Simulation summary

SG4 predicts that BaMgAg2In2 (P-3m1) has an enthalpy of formation of -0.28 eV per atom.

vdW-DF2 predicts that Ta3S2 (I4/mmm) has an enthalpy of formation of -0.62 eV per atom.

PBEsol gives LuBi3O4Br4 (I4mm) (remark: doubtful: it includes the strain energy of another functional's geometry) an enthalpy of formation of -1.60 eV per atom.

PBEsol predicts that CuSbTe (C2/c) has an enthalpy of formation of -0.01 eV per atom.

r2SCAN gives PbHg2TeSSe (P21) an enthalpy of formation of -0.28 eV per atom.

r2SCAN gives Li3Y6Al2In (Immm) an enthalpy of formation of -0.32 eV per atom.

PBEsol gives CaCu3B (P4mm) an enthalpy of formation of -0.05 eV per atom.

LDA gives LaYGaAl (F-43m) an enthalpy of formation of -0.49 eV per atom.